Relaxed structures from a DFT study of these cases:
- C on O's site with added F near the interface of amorphous HfO2 on amorphous InGaZnO4
- C on O's site near the interface of amorphous HfO2 on amorphous InGaZnO4

They can include metastable forms and reference structures, such as a clean host or a free molecule. Learned potentials proposed many of the starting structures, and made any amorphous part.

A periodic cell (CFGa20Hf40In20O159Zn20, net moment 1 μB), relaxed in r2SCAN:
261
Lattice="11 0 0 0 11 0 0 0 26.3517" pbc="T T T"
O 7.923 1.087 0.062
O 6.079 8.367 0.112
In 1.766 9.281 0.257
O 5.256 0.049 0.416
O 4.414 5.645 0.42
Ga 0.819 4.342 0.673
O 10.28 5.518 0.735
O 3.47 8.216 0.673
Zn 5.305 1.989 1.01
In 9.633 2.059 0.965
O 0.24 7.87 1.172
O 7.639 9.776 1.526
Zn 6.986 7.468 1.613
O 7.158 5.386 1.767
In 4.93 9.549 1.809
In 1.903 1.02 1.858
O 0.726 2.799 1.898
O 1.803 5.379 1.934
In 9.709 9.482 1.946
O 0.8 10.214 1.868
Zn 7.363 0.591 2.145
O 3.66 2.173 2.104
Ga 9.013 5.473 2.148
In 3.701 6.521 2.194
O 6.615 2.351 2.441
O 8.759 7.394 2.358
O 9.367 0.709 2.63
O 9.219 3.621 2.584
Ga 0.73 6.801 2.604
O 3.29 10.514 2.672
Zn 2.953 3.778 2.818
O 5.361 7.723 2.797
Zn 6.254 4.132 3.062
O 2.122 7.776 3.258
O 4.516 4.814 3.435
O 5.863 10.836 3.391
Ga 1.835 9.647 3.545
Zn 4.334 1.042 3.642
O 10.448 5.898 3.616
In 0.099 3.809 3.715
O 1.295 0.596 4.038
Zn 8.272 2.47 4.007
O 10.351 9.162 3.977
O 1.965 4.012 4.476
In 10.283 0.253 4.616
In 9.141 7.497 4.651
In 5.849 7.224 4.768
Ga 6.877 10.371 4.821
O 7.357 8.657 4.897
O 7.53 5.971 4.996
O 10.113 2.605 5.051
O 6.827 3.269 5.095
O 8.232 0.632 5.186
O 3.921 6.569 5.187
O 2.635 9.595 5.243
O 3.87 1.962 5.32
In 3.666 4.473 5.566
In 2.188 0.622 6.009
Ga 3.085 7.992 5.975
Zn 5.579 2.066 6.129
O 6.008 0.035 6.317
Ga 7.203 4.65 6.269
O 0.196 10.59 6.44
O 9.783 7.452 6.663
O 4.841 8.403 6.728
Ga 10.628 3.088 6.785
O 5.521 4.96 7.03
O 1.763 7.399 7.028
Zn 0.303 8.678 6.951
Ga 7.87 0.873 7.077
O 1.124 2.074 7.164
O 10.984 4.796 7.367
Ga 4.926 10.079 7.482
O 9.296 2.074 7.592
O 3.071 4.335 7.599
O 8.333 4.681 7.721
Zn 5.567 6.905 7.695
O 3.266 10.824 7.701
O 6.595 2.083 7.819
Ga 9.611 6.033 7.802
Zn 1.676 5.679 7.863
O 8.64 10.415 7.878
In 10.599 0.302 8.354
Zn 2.196 2.727 8.615
O 7.258 7.192 8.606
Ga 4.688 4.44 8.789
O 0.641 9.344 8.865
O 5.89 10.273 9.046
In 8.086 3.067 9.236
In 7.702 9.116 9.163
O 4.551 6.298 9.282
Zn 5.392 1.327 9.351
Ga 2.47 10.362 9.373
O 4.024 2.826 9.509
O 1.343 0.776 9.59
O 10.108 6.594 9.568
O 1.956 5.976 9.819
O 3.541 8.88 9.852
O 9.585 1.241 9.96
O 6.292 4.379 10.033
Ga 10.89 8.283 10.16
O 1.242 3.217 10.342
O 3.949 0.336 10.415
Ga 3.169 7.196 10.404
O 6.891 1.758 10.522
In 6.399 6.469 10.459
O 9.277 9.175 10.656
Ga 4.919 9.78 10.85
Zn 0.202 1.701 10.924
O 9.13 3.775 11.017
Ga 9.596 5.534 11.046
O 6.457 8.61 11.01
Ga 1.54 4.807 11.14
In 3.128 2.075 11.397
O 1.283 8.071 11.352
In 8.378 0.643 11.463
O 8.141 6.429 11.726
Zn 6.38 3.158 11.834
O 4.401 6.869 11.893
O 0.115 5.451 12.127
O 2.993 4.246 12.158
O 1.711 10.547 12.339
In 8.328 8.489 12.47
O 10.259 1.147 12.621
F 4.858 2.043 12.674
O 4.521 9.733 12.695
Ga 4.269 5.309 12.835
C 1.922 0.627 12.868
O 7.594 10.452 12.954
O 7.674 2.149 13.09
Ga 1.037 8.483 13.118
In 9.553 3.052 13.171
O 5.943 4.557 13.185
Zn 5.42 8.175 13.248
O 10.246 8.823 13.417
Zn 7.481 5.826 13.665
O 1.738 6.774 13.74
O 9.288 4.963 13.948
O 7.079 7.681 13.917
Zn 10.156 10.656 13.927
O 0.719 3.381 13.963
Hf 0.399 5.344 14.227
Zn 3.618 10.055 14.304
Hf 7.126 0.741 14.461
O 4.16 5.7 14.674
Hf 1.89 1.834 14.787
O 1.883 8.976 14.808
O 0.442 0.173 15.324
O 5.972 2.307 15.325
O 4.513 8.421 15.259
O 8.757 0.198 15.365
Hf 5.359 4.229 15.427
Hf 2.904 7.15 15.392
O 9.17 2.822 15.477
O 3.173 0.394 15.568
O 3.418 3.006 15.721
O 7.068 5.271 15.687
O 5.825 10.77 15.742
O 10.329 6.158 15.814
O 1.761 5.447 16.003
Hf 8.981 4.666 16.153
O 0.874 2.249 16.432
Hf 10.036 1.316 16.528
Hf 4.671 1.376 16.586
Hf 1.039 9.727 16.744
Hf 5.769 8.96 16.797
O 7.431 7.948 16.992
O 2.205 7.877 17.179
O 10.649 8.259 17.23
O 5.307 4.317 17.415
O 10.83 4.329 17.471
Hf 0.548 6.415 17.497
Hf 1.929 3.53 17.579
O 4.905 7.381 17.787
O 10.438 10.693 17.765
O 8.219 4.721 17.972
O 5.927 1.498 18.123
O 2.244 10.423 18.14
O 3.472 2.246 18.206
Hf 6.643 6.089 18.151
O 9.33 1.999 18.283
Hf 8.911 8.714 18.256
O 5.038 9.922 18.463
O 7.869 10.39 18.573
O 2.052 5.298 18.657
O 1.095 2.437 19.047
Hf 3.427 8.562 19.026
Hf 5.235 3.235 19.239
Hf 9.935 3.772 19.263
O 10.519 6.12 19.286
O 8.017 7.18 19.294
Hf 9.626 0.429 19.643
Hf 2.512 0.933 19.692
O 5.76 5.332 19.732
O 1.547 7.88 19.716
Hf 6.297 0.257 19.804
O 9.912 9.099 19.976
O 6.823 2.531 20.255
O 4.526 1.306 20.365
O 8.614 4.702 20.449
O 0.509 0.209 20.527
Hf 1.326 5.876 20.471
O 2.966 9.991 20.545
O 4.193 7.627 20.607
O 9.701 2.217 20.74
O 4.094 3.838 20.792
O 8.081 0.196 20.949
O 0.321 4.194 20.866
Hf 9.201 6.567 20.947
Hf 0.699 9.202 21.104
O 5.977 9.895 21.425
O 2.276 1.973 21.477
Hf 4.648 5.739 21.599
Hf 7.608 3.567 21.807
O 0.086 7.067 21.767
Hf 0.378 2.314 21.879
O 7.975 7.815 21.912
O 2.533 5.992 22.027
Hf 4.154 9.235 22.245
Hf 4.136 2.349 22.345
O 6.496 5.22 22.254
Hf 7.903 9.772 22.423
O 2.062 8.732 22.585
O 10.095 9.574 22.569
O 4.048 0.223 22.831
O 8.892 5.494 22.809
O 6.178 2.471 22.905
O 5.06 7.385 23.046
O 4.136 4.309 23.202
O 8.781 2.826 23.299
O 0.564 0.833 23.428
O 0.446 3.42 23.539
Hf 1.525 7.011 23.508
Hf 7.231 6.715 23.57
O 8.528 0.068 24.04
O 7.192 8.772 24.107
O 3.289 2.129 24.309
Hf 9.67 4.426 24.407
Hf 10.406 10.416 24.412
O 6.147 0.328 24.539
O 3.979 9.257 24.488
Hf 7.322 2.025 24.607
O 0.081 6.032 24.565
O 2.939 6.359 24.728
Hf 4.152 0.235 24.869
O 5.886 5.847 24.874
O 0.638 8.613 24.902
Hf 1.201 2.046 24.979
Hf 3.97 4.32 25.171
O 8.511 6.419 25.174
Hf 4.592 7.419 25.316
O 8.119 3.725 25.54
O 5.541 3.053 25.743
Hf 7.275 10.04 25.799
O 10.856 0.743 25.937
O 10.686 3.259 25.893
Hf 10.165 7.279 25.877
O 9.313 9.231 25.914
O 2.203 3.712 25.962
O 2.407 0.35 26.076
Zn 6.692 4.799 26.338

A periodic cell (CFGa20Hf40In20O159Zn20, charge +1), relaxed in r2SCAN:
261
Lattice="11 0 0 0 11 0 0 0 26.3517" pbc="T T T"
O 7.928 1.082 0.082
O 6.078 8.376 0.126
In 1.765 9.293 0.254
O 5.271 0.062 0.431
O 4.414 5.657 0.435
Ga 0.834 4.358 0.672
O 3.465 8.227 0.688
O 10.297 5.536 0.759
Zn 5.313 1.997 1.01
In 9.638 2.071 0.953
O 0.224 7.889 1.194
O 7.65 9.764 1.542
Zn 6.988 7.473 1.614
In 1.91 1.036 1.845
O 7.162 5.389 1.757
In 4.926 9.556 1.805
O 0.744 2.82 1.909
O 1.809 5.402 1.94
In 9.717 9.491 1.943
O 0.807 10.228 1.877
Zn 7.364 0.589 2.127
O 3.669 2.19 2.107
Ga 9.016 5.481 2.152
In 3.692 6.542 2.188
O 8.743 7.386 2.405
O 6.616 2.351 2.468
O 9.365 0.73 2.633
O 9.22 3.632 2.581
Ga 0.725 6.813 2.617
O 3.295 10.538 2.672
Zn 2.942 3.795 2.797
O 5.356 7.73 2.802
Zn 6.237 4.144 3.019
O 2.115 7.794 3.281
O 5.861 10.842 3.389
O 4.515 4.817 3.45
Ga 1.842 9.673 3.535
Zn 4.34 1.061 3.638
O 10.454 5.902 3.635
In 0.095 3.814 3.714
O 1.288 0.615 4.04
Zn 8.25 2.473 3.981
O 10.327 9.177 3.987
O 1.964 4.028 4.463
In 10.276 0.269 4.609
In 9.127 7.504 4.649
In 5.843 7.236 4.764
Ga 6.867 10.373 4.815
O 7.341 8.66 4.923
O 10.088 2.613 5.037
O 7.508 5.98 5.003
O 6.827 3.264 5.111
O 8.224 0.625 5.186
O 3.926 6.59 5.184
O 2.647 9.636 5.233
O 3.874 1.985 5.321
In 3.665 4.488 5.539
Ga 3.071 8.018 5.939
In 2.176 0.638 6.006
Zn 5.579 2.07 6.126
O 6 0.042 6.315
Ga 7.181 4.658 6.265
O 0.172 10.608 6.447
O 9.752 7.45 6.667
O 4.815 8.43 6.721
Ga 10.607 3.084 6.766
Zn 0.266 8.694 6.934
O 5.495 4.981 7.007
O 1.724 7.421 6.952
Ga 7.847 0.856 7.064
O 1.124 2.104 7.115
O 10.961 4.8 7.326
Ga 4.908 10.099 7.486
O 9.29 2.054 7.581
O 3.051 4.373 7.556
O 8.319 4.672 7.706
Zn 5.512 6.927 7.691
O 3.252 10.854 7.711
O 6.587 2.074 7.826
Zn 1.648 5.711 7.792
Ga 9.595 6.022 7.795
O 8.607 10.405 7.884
In 10.546 0.279 8.373
Zn 2.151 2.795 8.559
O 7.188 7.222 8.609
Ga 4.649 4.475 8.775
O 0.599 9.322 8.863
O 5.855 10.311 9.054
In 8.068 3.038 9.188
In 7.661 9.131 9.185
O 4.482 6.327 9.265
Zn 5.34 1.361 9.367
Ga 2.433 10.377 9.367
O 3.967 2.853 9.469
O 1.289 0.777 9.561
O 10.039 6.552 9.575
O 1.883 6.035 9.733
O 3.507 8.917 9.863
O 9.51 1.253 9.976
O 6.266 4.436 9.954
Ga 10.857 8.239 10.149
O 1.091 3.266 10.226
Ga 3.092 7.228 10.408
O 3.928 0.389 10.468
In 6.314 6.52 10.46
O 6.813 1.805 10.561
O 9.251 9.133 10.649
Zn 0.166 1.686 10.931
Ga 4.878 9.81 10.872
Ga 1.441 4.851 11.031
O 6.426 8.661 11.019
O 8.894 3.784 11.067
Ga 9.488 5.516 11.069
In 2.958 2.131 11.325
O 1.271 8.027 11.326
In 8.307 0.691 11.511
Zn 6.651 3.375 11.739
O 8.049 6.439 11.733
O 4.374 6.871 11.871
O 2.949 4.295 11.972
O 0.043 5.43 12.086
O 1.599 10.491 12.286
In 8.297 8.502 12.486
O 10.205 1.123 12.624
C 1.797 0.599 12.749
O 4.474 9.734 12.706
Ga 4.215 5.279 12.787
O 7.589 10.47 13.01
O 7.627 2.152 13.118
O 5.879 4.502 13.115
Ga 1.028 8.466 13.097
In 9.556 3.003 13.257
Zn 5.38 8.18 13.275
O 10.235 8.806 13.387
F 3.729 2.131 13.477
Zn 7.428 5.817 13.684
O 1.716 6.746 13.694
O 0.739 3.368 13.929
O 9.269 4.941 13.928
O 7.047 7.682 13.921
Zn 10.166 10.625 13.959
Hf 0.381 5.325 14.207
Zn 3.599 10.069 14.325
Hf 7.192 0.755 14.563
O 4.13 5.657 14.626
Hf 2.006 1.821 14.719
O 1.885 8.951 14.772
O 0.49 0.172 15.297
O 4.51 8.395 15.258
O 8.826 0.167 15.425
O 5.952 2.281 15.355
Hf 2.886 7.132 15.357
O 9.145 2.784 15.478
Hf 5.304 4.188 15.454
O 7.051 5.206 15.617
O 3.146 0.342 15.659
O 5.848 10.751 15.746
O 10.306 6.134 15.8
O 3.435 3.021 15.894
O 1.743 5.451 15.964
Hf 8.957 4.65 16.147
O 0.933 2.279 16.366
Hf 10.128 1.334 16.54
Hf 4.671 1.333 16.645
Hf 1.082 9.732 16.74
Hf 5.776 8.94 16.791
O 7.438 7.928 16.998
O 2.219 7.863 17.155
O 10.668 8.263 17.212
O 5.336 4.35 17.439
O 10.827 4.308 17.463
Hf 0.546 6.399 17.471
Hf 1.957 3.493 17.58
O 4.916 7.388 17.818
O 10.513 10.716 17.769
O 8.208 4.742 17.959
O 5.964 1.505 18.139
Hf 6.637 6.098 18.188
O 2.271 10.384 18.177
O 9.346 1.996 18.276
O 3.501 2.22 18.274
Hf 8.932 8.701 18.254
O 5.054 9.942 18.441
O 2.056 5.288 18.632
O 7.908 10.384 18.573
O 1.101 2.383 19.029
Hf 3.44 8.561 19.03
Hf 5.255 3.235 19.256
Hf 9.949 3.765 19.261
O 10.534 6.121 19.279
O 8.03 7.189 19.311
Hf 9.654 0.426 19.635
Hf 2.533 0.915 19.717
O 1.575 7.874 19.721
Hf 6.324 0.255 19.813
O 5.773 5.337 19.769
O 9.943 9.093 19.97
O 6.846 2.539 20.269
O 4.566 1.295 20.398
O 8.632 4.705 20.447
Hf 1.343 5.869 20.451
O 0.526 0.204 20.557
O 4.213 7.633 20.626
O 2.989 9.983 20.568
O 9.72 2.211 20.734
O 4.113 3.835 20.807
O 0.347 4.178 20.848
O 8.107 0.188 20.949
Hf 9.219 6.57 20.947
Hf 0.718 9.193 21.107
O 5.998 9.891 21.436
O 2.296 1.974 21.485
Hf 4.659 5.741 21.614
Hf 7.623 3.579 21.814
O 0.104 7.058 21.764
Hf 0.394 2.303 21.873
O 7.994 7.814 21.924
O 2.542 5.981 22.021
O 6.508 5.223 22.275
Hf 4.17 9.232 22.251
Hf 4.157 2.348 22.353
Hf 7.919 9.771 22.426
O 2.076 8.724 22.598
O 10.108 9.569 22.581
O 4.063 0.223 22.845
O 8.907 5.493 22.814
O 6.199 2.474 22.922
O 5.075 7.386 23.067
O 4.152 4.309 23.216
O 8.804 2.822 23.292
O 0.582 0.833 23.439
O 0.462 3.418 23.538
Hf 1.538 6.998 23.498
Hf 7.244 6.717 23.577
O 8.542 0.078 24.049
O 7.21 8.774 24.12
O 3.306 2.131 24.325
Hf 9.696 4.416 24.392
Hf 10.421 10.42 24.413
O 3.985 9.259 24.507
O 6.162 0.323 24.55
Hf 7.349 2.01 24.6
O 0.095 6.028 24.574
O 2.95 6.357 24.732
Hf 4.167 0.235 24.875
O 5.897 5.85 24.891
O 0.646 8.614 24.912
Hf 1.219 2.055 24.98
Hf 3.99 4.322 25.181
O 8.521 6.419 25.19
Hf 4.596 7.419 25.319
O 8.159 3.703 25.547
O 5.564 3.064 25.759
Hf 7.288 10.034 25.805
O 10.869 0.755 25.948
O 10.71 3.273 25.9
Hf 10.178 7.278 25.877
O 9.325 9.237 25.929
O 2.224 3.715 25.98
O 2.419 0.353 26.089
Zn 6.736 4.793 26.318

A periodic cell (CFGa20Hf40In20O159Zn20, charge +1), relaxed in r2SCAN:
261
Lattice="11 0 0 0 11 0 0 0 26.3517" pbc="T T T"
O 7.919 1.043 0.076
O 6.05 8.383 0.121
In 1.737 9.302 0.232
O 4.396 5.664 0.44
O 5.231 0.062 0.467
Ga 0.808 4.328 0.709
O 3.43 8.233 0.69
O 10.293 5.536 0.791
Zn 5.254 2.002 1.022
In 9.595 2.07 0.951
O 0.216 7.892 1.181
O 7.637 9.738 1.546
Zn 6.974 7.484 1.603
O 7.153 5.394 1.759
In 4.851 9.545 1.812
In 1.885 0.998 1.907
In 9.703 9.501 1.902
O 0.778 10.224 1.878
O 0.728 2.796 1.964
O 1.799 5.367 1.95
Zn 7.289 0.563 2.068
O 3.649 2.12 2.171
Ga 8.997 5.462 2.167
In 3.658 6.531 2.185
O 6.644 2.367 2.383
O 8.745 7.391 2.382
O 9.307 0.751 2.65
O 9.214 3.618 2.64
Ga 0.687 6.766 2.575
Zn 2.887 3.755 2.775
O 5.331 7.721 2.792
O 3.235 10.431 2.827
Zn 6.214 4.134 2.99
O 2.073 7.736 3.26
O 4.478 4.774 3.419
O 5.834 10.847 3.375
O 10.43 5.879 3.634
Ga 1.694 9.576 3.587
Zn 4.25 0.967 3.707
In 0.057 3.785 3.794
Zn 8.186 2.393 3.893
O 10.383 9.186 3.946
O 1.276 0.564 4.104
O 1.95 3.949 4.475
In 10.232 0.283 4.585
In 9.117 7.523 4.575
In 5.815 7.245 4.744
Ga 6.845 10.375 4.797
O 7.496 5.991 4.897
O 7.337 8.666 4.916
O 6.79 3.23 5.017
O 8.189 0.635 5.193
O 10.168 2.51 5.153
O 3.885 6.55 5.156
O 3.785 1.863 5.381
O 2.23 9.394 5.419
In 3.675 4.449 5.483
In 2.086 0.555 6.085
Zn 5.531 2.061 6.088
Ga 7.21 4.639 6.127
Ga 3.04 7.876 6.06
O 5.944 0.035 6.275
O 0.036 10.632 6.441
O 9.92 7.431 6.513
O 4.808 8.404 6.64
Zn 0.444 8.711 6.726
Ga 10.64 2.92 6.9
O 5.54 4.938 6.888
Ga 7.826 0.861 7.063
O 0.092 4.658 7.185
O 1.802 7.316 7.257
Ga 4.901 10.057 7.449
O 3.108 4.189 7.478
O 8.411 4.675 7.509
O 1.049 1.829 7.579
Ga 9.769 5.941 7.553
Zn 5.573 6.901 7.622
O 6.595 2.106 7.736
O 3.218 10.784 7.739
O 9.264 2.007 7.766
Zn 1.715 5.508 7.905
O 8.544 10.396 7.89
In 10.449 0.201 8.393
Zn 2.397 2.691 8.639
Ga 4.763 4.369 8.649
O 7.195 7.16 8.584
O 0.823 9.51 8.768
O 5.882 10.26 8.97
In 7.954 3.198 9.129
O 4.525 6.19 9.06
In 7.68 9.055 9.176
Zn 5.474 1.177 9.294
O 4.218 2.691 9.307
O 10.372 6.415 9.278
Ga 2.568 10.094 9.403
O 2.171 5.381 9.827
Ga 0.062 8.141 9.843
O 3.681 8.651 9.755
O 6.321 4.37 9.911
O 9.913 0.859 10.261
Ga 3.16 6.921 10.254
O 3.862 0.144 10.438
O 9.437 8.786 10.357
O 6.963 1.728 10.462
In 6.352 6.453 10.459
O 1.75 2.638 10.607
O 9.303 3.692 10.675
Ga 9.727 5.473 10.767
Ga 4.875 9.569 10.948
O 1.45 7.702 10.953
O 6.562 8.695 11.01
O 1.329 10.543 11.096
Zn 0.438 1.402 11.196
Ga 1.672 4.399 11.267
In 8.28 0.605 11.524
In 3.852 2.106 11.539
O 8.23 6.259 11.495
O 4.498 6.663 11.609
Zn 6.344 3.088 11.903
O 0.11 5.085 11.995
In 8.747 8.175 12.342
C 1.658 10.26 12.303
O 3.019 4.155 12.473
O 4.344 9.387 12.735
O 9.005 10.172 12.721
Ga 1.295 8.306 12.764
In 9.785 3.293 12.883
Ga 4.232 5.426 12.899
O 2.114 0.19 13.033
O 7.963 2.177 12.991
O 10.906 1.519 13.108
F 6.517 0.085 13.229
O 5.915 4.544 13.179
O 10.619 7.618 13.242
O 2.124 6.846 13.574
Zn 5.734 8.514 13.633
Zn 7.433 5.768 13.673
O 7.328 7.663 13.757
O 9.226 4.948 13.956
Zn 10.137 10.71 14.023
O 0.732 3.742 14.158
Hf 0.352 5.763 14.169
Zn 3.615 10.191 14.354
Hf 1.518 1.85 14.539
O 4.36 6.006 14.679
Hf 7.269 1.181 14.756
O 1.943 9.042 14.993
O 0.401 0.111 15.345
O 3.159 0.778 15.329
O 5.856 2.526 15.314
Hf 3.025 7.387 15.429
O 4.685 8.709 15.439
O 8.741 0.087 15.498
Hf 5.247 4.421 15.549
O 8.764 2.651 15.617
O 7.07 5.329 15.727
O 5.902 0.053 15.92
O 1.712 5.814 15.861
O 10.229 6.174 15.858
O 3.413 3.331 15.961
Hf 8.939 4.62 16.121
O 0.801 2.232 16.327
Hf 9.975 1.296 16.601
Hf 4.569 1.552 16.593
Hf 1.063 9.703 16.791
O 7.478 7.942 16.979
Hf 5.967 9.269 17.049
O 10.676 8.271 17.237
O 2.289 7.937 17.299
O 10.845 4.309 17.433
Hf 0.545 6.425 17.446
Hf 1.887 3.486 17.544
O 5.353 4.515 17.52
O 10.341 10.688 17.817
O 5.04 7.604 17.944
O 8.275 4.779 17.98
O 5.909 1.658 18.143
O 2.225 10.523 18.147
Hf 6.686 6.193 18.157
Hf 8.92 8.752 18.233
O 9.298 2.005 18.346
O 3.458 2.302 18.285
O 7.53 10.22 18.386
O 2.045 5.27 18.59
O 4.901 10.13 18.598
O 1.045 2.357 19.002
Hf 3.459 8.621 19.051
Hf 5.252 3.356 19.274
Hf 9.934 3.81 19.256
O 10.548 6.113 19.296
O 8.09 7.233 19.317
Hf 9.742 0.477 19.716
Hf 2.53 0.963 19.727
Hf 6.257 0.366 19.781
O 5.803 5.439 19.798
O 1.573 7.901 19.76
O 9.927 9.198 19.969
O 6.817 2.602 20.303
O 4.531 1.368 20.43
Hf 1.359 5.886 20.425
O 8.634 4.73 20.476
O 0.547 0.261 20.627
O 2.913 10.026 20.602
O 4.199 7.695 20.674
O 8.094 0.159 20.819
O 9.713 2.259 20.791
O 4.096 3.913 20.821
O 0.358 4.202 20.853
Hf 9.227 6.587 20.955
Hf 0.736 9.215 21.124
O 2.285 2.051 21.493
O 5.978 9.966 21.481
Hf 4.665 5.799 21.612
Hf 7.616 3.618 21.841
O 0.101 7.077 21.77
Hf 0.393 2.366 21.912
O 7.976 7.825 21.922
O 2.537 6.006 22.018
O 6.495 5.246 22.309
Hf 4.151 9.272 22.269
Hf 4.138 2.396 22.364
Hf 7.886 9.788 22.382
O 2.063 8.739 22.633
O 10.096 9.598 22.572
O 8.898 5.51 22.844
O 4.023 0.261 22.864
O 6.189 2.49 22.947
O 5.068 7.421 23.098
O 4.139 4.334 23.234
O 8.788 2.85 23.327
O 0.571 0.859 23.465
Hf 1.518 6.999 23.488
O 0.45 3.452 23.588
Hf 7.237 6.735 23.593
O 8.51 0.11 24.008
O 7.224 8.794 24.109
O 3.282 2.159 24.348
Hf 9.674 4.427 24.427
Hf 10.385 10.441 24.396
O 3.964 9.284 24.526
O 6.132 0.331 24.581
Hf 7.331 2.011 24.609
O 0.076 6.039 24.589
O 2.924 6.361 24.741
Hf 4.142 0.261 24.887
O 5.89 5.867 24.905
O 0.61 8.63 24.907
Hf 1.203 2.052 25.017
Hf 3.958 4.326 25.192
O 8.502 6.407 25.221
Hf 4.571 7.423 25.313
O 8.156 3.676 25.608
O 5.535 3.072 25.778
Hf 7.26 10.022 25.796
O 10.692 3.267 25.935
Hf 10.161 7.286 25.878
O 9.301 9.248 25.922
O 10.842 0.748 25.965
O 2.211 3.701 26.026
O 2.405 0.366 26.129
Zn 6.715 4.79 26.319
